{"compound": "MnGaNbO6", "space_group": "P42nm", "system": "at 600 K", "method": "r²SCAN+U", "median free path ℓ of the phonons that carry heat [nm]": 12, "median vg (heat carriers) [km s⁻¹]": 4.0, "τ_median of heat-conducting phonons [ps]": 2.3}
{"compound": "Mn₂VO₆", "space_group": "P4₂/mnm", "system": "temp. 600 K", "method": "r²SCAN+U", "median free path ℓ of the phonons that carry heat [nm]": 21, "median vg (heat carriers) [km s⁻¹]": 4.9, "τ_median of heat-conducting phonons [ps]": 3.7}